ordered Sn0.125Ge0.875 (P-43m) | GGA-PBE | bulk modulus B_0: 55 GPa
MoSi2-type Cr2Al, ε_[110] = -1%, uniaxial | CHGNet 0.3.0 (machine-learned potential) | lowest q = 0 optical phonon frequency ν_opt (minus sign if imaginary): 167.0 1/cm